With r²SCAN+rVV10, we obtain for the reaction Si-C + HF → Si-F + H-C of one molecule with one Si-C bond in H-free amorphous silicon oxycarbide with 9 at.% C (Si42C10O64 model) (single typical site, bond length 1.89 Å, target Si coordination: 2 O and 2 C, leaving C coordination: 4 Si, angles to the bond at C: 82°, 112°, 120°) (remark: not checked against measurements; the glass is a bond-switching model) a pre-reactive complex energy relative to the separated reactants (free molecule and empty glass) of -0.34 eV.
With PBE0-D3(BJ) on r²SCAN+rVV10 geometries, we obtain for the reaction Al-N + H2O → Al-OH + H-N of one molecule with one Al-N bond in amorphous Al3O3N (at one 1.78 Å bond picked as typical, with the attacked Al bonded to 2 O and 2 N, and the leaving N to 4 Al at angles of 94°, 110° and 116° to the bond) (remark: not checked against measurements; a learned potential made the glass; other bonds change too; the search is unsure in glasses with a metal) a pre-reactive complex energy relative to the separated reactants (free molecule and empty glass) of 0.34 eV.
With r²SCAN+rVV10, we obtain for the reaction Si-CH3 + H2 → Si-H + CH4 of one molecule with one Si-CH3 bond in methylated silica glass (SiCOH) with three Si atoms for every two methyl groups (simulation cell Si27C18O45H54) (attack on Si bonded to 3 O and 1 C, cleaving one 1.84 Å bond to C that carries 3 H and 1 Si, at 107°, 112° and 113° to that bond, site chosen for low product energy) (remark: not checked against measurements; the glass is a bond-switching model) a pre-reactive complex energy relative to the separated reactants (free molecule and empty glass) of 0.00 eV.
Calculations on the reaction Si-C + HF → Si-F + H-C of one molecule with one Si-C bond in amorphous SiOCN with 11% H (modelled as Si40O40N18C10H14) (at one 1.86 Å bond picked as typical, with the attacked Si bonded to 2 O, 1 N and 1 C, and the leaving C to 2 H and 2 Si at angles of 109°, 110° and 112° to the bond) with r²SCAN+rVV10 (remark: not checked against measurements; the glass is a bond-switching model) yield a pre-reactive complex energy relative to the separated reactants (free molecule and empty glass) of -0.24 eV.
Calculations on the reaction Si-O + CH3OH → Si-OCH3 + H-O of one molecule with one Si-O bond in SiO2 in non-crystalline form (one bond selected for low E_product, r = 1.62 Å, θ(Si–O–Si) = 143°, nearest neighbors of attacked Si: 4 O, of leaving O: 2 Si) with r²SCAN+rVV10 (remark: not checked against measurements; a learned potential made the glass) yield a pre-reactive complex energy relative to the separated reactants (free molecule and empty glass) of -0.47 eV.
Calculations on the reaction Si-C + NH3 → Si-NH2 + H-C of one molecule with one Si-C bond in amorphous Si36N22C28H54 (SiCN:H, [H] = 39 at.%) (Si–C scission at a site chosen as representative, 1.85 Å bond, target Si bound to 1 H, 1 N and 2 C, leaving-group C to 1 H and 3 Si at 106°, 110° and 116° to the cleaved bond) with rev-vdW-DF2 on r²SCAN+rVV10 geometries (remark: not checked against measurements; the glass is a bond-switching model) yield a pre-reactive complex energy relative to the separated reactants (free molecule and empty glass) of -0.31 eV.
With r²SCAN on r²SCAN+rVV10 geometries, we obtain for the reaction Si-O + H2O → Si-OH + H-O of one molecule with one Si-O bond in Si4O5N2 in non-crystalline form (attack at the Si of one SiO2N2 unit, 1.65 Å bond picked for low saddle-point energy, leaving O shared by 2 Si with a bridging angle of 91°) (remark: not checked against measurements; a learned potential made the glass) a pre-reactive complex energy relative to the separated reactants (free molecule and empty glass) of -0.08 eV.
With rev-vdW-DF2 on r²SCAN+rVV10 geometries, we obtain for the reaction Si-CH3 + HF → Si-F + CH4 of one molecule with one Si-CH3 bond in hydrogenated amorphous silicon carbide (SiC:H) with 42% H (modelled as Si40C44H60) (at one 1.88 Å bond picked as typical, with the attacked Si bonded to 4 C, and the leaving C to 3 H and 1 Si at angles of 106°, 108° and 120° to the bond) (remark: not checked against measurements; the glass is a bond-switching model) a pre-reactive complex energy relative to the separated reactants (free molecule and empty glass) of -0.27 eV.
Calculations on the reaction B-O + HCl → B-Cl + H-O of one molecule with one B-O bond in borophosphosilicate glass with three B and two P to 14 Si (modelled as Si28B6P4O75) (at one 1.37 Å bond picked for a low transition state, with the attacked B bonded to 3 O, and the leaving O to 1 B and 1 Si at an angle of 118° to the bond) with PBE0-D3(BJ) on r²SCAN+rVV10 geometries (remark: not checked against measurements; the glass is a bond-switching model) yield a pre-reactive complex energy relative to the separated reactants (free molecule and empty glass) of -0.55 eV.
Calculations on the reaction Hf-N + NH3 → Hf-NH2 + H-N of one molecule with one Hf-N bond in amorphous Hf2Si2O5N2 (at one 2.33 Å bond picked as typical, with the attacked Hf bonded to 6 O and 1 N, and the leaving N to 1 Si and 3 Hf at angles of 90°, 101° and 114° to the bond) with PBE0-D3(BJ) on r²SCAN+rVV10 geometries (remark: not checked against measurements; a learned potential made the glass; other bonds change too; the search is unsure in glasses with a metal; includes a lasting rearrangement of the glass) yield a pre-reactive complex energy relative to the separated reactants (free molecule and empty glass) of 0.60 eV.
With r²SCAN+rVV10, we obtain for the reaction Si-O + NH3 → Si-NH2 + H-O of one molecule with one Si-O bond in organosilicate glass (SiCOH) with CH2 as a quarter of its bridges (modelled as Si32C16O48H32) (at one 1.62 Å bond picked as typical, with the attacked Si bonded to 4 O, and the leaving O to 2 Si at an angle of 144° to the bond) (remark: not checked against measurements; the glass is a bond-switching model) a pre-reactive complex energy relative to the separated reactants (free molecule and empty glass) of -0.15 eV.
With r²SCAN on r²SCAN+rVV10 geometries, we obtain for the reaction Si-O + NH3 → Si-NH2 + H-O of one molecule with one Si-O bond in glassy SiO_x at x = 1.75 (Si40O70 structural model) (one typical site, bond length 1.63 Å, attacked Si bound to 3 O and 1 Si, leaving O bound to 2 Si with a bond angle of 144°) (remark: not checked against measurements; the glass is a bond-switching model) a pre-reactive complex energy relative to the separated reactants (free molecule and empty glass) of -0.33 eV.
With r²SCAN+rVV10, we obtain for the reaction Al-O + NH3 → Al-NH2 + H-O of one molecule with one Al-O bond in Zr2Al2O7 in non-crystalline form (at a representative 1.78 Å Al–O bond, with the attacked Al coordinated by 5 O, and the leaving O by 2 Al and 1 Zr at 95° and 136° to that bond) (remark: not checked against measurements; a learned potential made the glass; other bonds change too; the search is unsure in glasses with a metal; includes a lasting rearrangement of the glass) a pre-reactive complex energy relative to the separated reactants (free molecule and empty glass) of 1.62 eV.
With PBE0-D3(BJ) on r²SCAN+rVV10 geometries, we obtain for the reaction Ta-O + NH3 → Ta-NH2 + H-O of one molecule with one Ta-O bond in Ta2O5 in non-crystalline form (one site chosen for a low-lying TS, d(Ta–O) = 2.04 Å, ∠Ta–O–Ta = 159°, 6 O on the attacked Ta, 2 Ta on the leaving O) (remark: not checked against measurements; a learned potential made the glass; other bonds change too; the search is unsure in glasses with a metal; includes a lasting rearrangement of the glass) a pre-reactive complex energy relative to the separated reactants (free molecule and empty glass) of -0.84 eV.
With r²SCAN+rVV10, we obtain for the reaction Ti-O + H2O → Ti-OH + H-O of one molecule with one Ti-O bond in SrTiO3 in non-crystalline form (for cleavage of one typical 1.83 Å bond between the Ti under attack (bound to 5 O) and the departing O (bound to 2 Ti and 2 Sr, at 90°, 94° and 129° to that bond)) (remark: not checked against measurements; a learned potential made the glass; other bonds change too; the search is unsure in glasses with a metal) a pre-reactive complex energy relative to the separated reactants (free molecule and empty glass) of -0.24 eV.
With rev-vdW-DF2 on r²SCAN+rVV10 geometries, we obtain for the reaction Si-O + NH3 → Si-NH2 + H-O of one molecule with one Si-O bond in methyl-terminated OSG (SiCOH) with Me/Si ≈ 0.33 (Si30C10O55H30 cell) (for one representative 1.62 Å Si–O bond, attacked Si coordinated by 4 O, leaving O by 2 Si, Si–O–Si angle 137°) (remark: not checked against measurements; the glass is a bond-switching model) a pre-reactive complex energy relative to the separated reactants (free molecule and empty glass) of -0.22 eV.
With PBE0-D3(BJ) on r²SCAN+rVV10 geometries, we obtain for the reaction Hf-O + H2O → Hf-OH + H-O of one molecule with one Hf-O bond in HfSiO4 in non-crystalline form (one typical reaction site, bond length 2.24 Å, first shell of the attacked Hf: 6 O, of the leaving O: 1 Si and 2 Hf at 104° and 127° to the bond) (remark: not checked against measurements; a learned potential made the glass; other bonds change too; the search is unsure in glasses with a metal) a pre-reactive complex energy relative to the separated reactants (free molecule and empty glass) of -0.74 eV.
With r²SCAN on r²SCAN+rVV10 geometries, we obtain for the reaction Zn-O + H2O → Zn-OH + H-O of one molecule with one Zn-O bond in InGaZnO4 in non-crystalline form (site: one bond selected for low TS energy, length: 2.05 Å, attacked Zn neighbours: 4 O, leaving O neighbours: 2 Ga + 2 Zn, angles to the bond at O: 99°, 113°, 126°) (remark: not checked against measurements; a learned potential made the glass; other bonds change too; the search is unsure in glasses with a metal) a pre-reactive complex energy relative to the separated reactants (free molecule and empty glass) of -0.93 eV.
With r²SCAN on r²SCAN+rVV10 geometries, we obtain for the reaction Si-O + HCl → Si-Cl + H-O of one molecule with one Si-O bond in fluorinated silicate glass (SiOF) containing 7 at.% F (Si36F8O68 cell) (one site chosen for a low-lying TS, d(Si–O) = 1.63 Å, ∠Si–O–Si = 132°, 4 O on the attacked Si, 2 Si on the leaving O) (remark: not checked against measurements; the glass is a bond-switching model) a pre-reactive complex energy relative to the separated reactants (free molecule and empty glass) of -0.23 eV.
With PBE0-D3(BJ) on r²SCAN+rVV10 geometries, we obtain for the reaction Si-O + HCl → Si-Cl + H-O of one molecule with one Si-O bond in phosphosilicate glass (PSG) with P:Si = 1:8 (Si32P4O74 model) (for one representative 1.62 Å Si–O bond, attacked Si coordinated by 4 O, leaving O by 2 Si, Si–O–Si angle 141°) (remark: not checked against measurements; the glass is a bond-switching model) a pre-reactive complex energy relative to the separated reactants (free molecule and empty glass) of 0.14 eV.
With rev-vdW-DF2 on r²SCAN+rVV10 geometries, we obtain for the reaction In-O + H2O → In-OH + H-O of one molecule with one In-O bond in amorphous In2O3 (at one 2.02 Å bond picked for a low transition state, with the attacked In bonded to 6 O, and the leaving O to 3 In at angles of 98° and 138° to the bond) (remark: not checked against measurements; a learned potential made the glass; other bonds change too; the search is unsure in glasses with a metal) a pre-reactive complex energy relative to the separated reactants (free molecule and empty glass) of -0.06 eV.
With r²SCAN+rVV10, we obtain for the reaction B-N + H2 → B-H + H-N of one molecule with one B-N bond in sp²-hybridized amorphous BN (one representative bond, d(B–N) = 1.44 Å, forming ∠B–N–B = 110° and 119°, attacked B bound to 3 N, leaving N to 3 B) (remark: not checked against measurements; the glass is a bond-switching model) a pre-reactive complex energy relative to the separated reactants (free molecule and empty glass) of -0.07 eV.
With rev-vdW-DF2 on r²SCAN+rVV10 geometries, we obtain for the reaction Ge-S + HF → Ge-F + H-S of one molecule with one Ge-S bond in GeS2 in non-crystalline form (for one representative 2.26 Å Ge–S bond, attacked Ge coordinated by 4 S, leaving S by 2 Ge, Ge–S–Ge angle 82°) (remark: not checked against measurements; a learned potential made the glass) a pre-reactive complex energy relative to the separated reactants (free molecule and empty glass) of 0.06 eV.
Calculations on the reaction Hf-O + NH3 → Hf-NH2 + H-O of one molecule with one Hf-O bond in amorphous HfO2 (at one 3.55 Å bond picked for a low transition state, with the attacked Hf bonded to 6 O, and the leaving O to 3 Hf at angles of 85°, 95° and 126° to the bond) with r²SCAN on r²SCAN+rVV10 geometries (remark: not checked against measurements; a learned potential made the glass; other bonds change too; the search is unsure in glasses with a metal; counted from a lower form of the glass) yield a pre-reactive complex energy relative to the separated reactants (free molecule and empty glass) of 0.63 eV.